First-principles data

With r²SCAN, we obtain for Zn2Mg2SSe3 (space group Pmm2) a highest zone-center phonon frequency of the computed cell of 347.9 cm^-1.
With GGA-PBEsol, we obtain for B2AsP (space group P-4m2) a highest zone-center phonon frequency of the computed cell of 767.4 cm^-1 and a mixing energy relative to BP and BAs in the F-43m structure of 15.56 meV atom⁻¹.
Calculations on Li2RbCsI4 (space group Imm2) with GGA-PBEsol yield a highest zone-center phonon frequency of the computed cell of 327.7 cm^-1 and a mixing energy relative to CsLiI2 and RbLiI2 in the Immm structure of 1.912 meV atom⁻¹.
Calculations on TiZrNi2O6 (space group R3) with HSE yield a highest zone-center phonon frequency of the computed cell of 700.5 cm^-1, a maximum site-projected spin moment of 1.748 μ_B and a mixing energy relative to NiTiO3 and NiZrO3 in the R-3 structure of 0.775 meV atom⁻¹.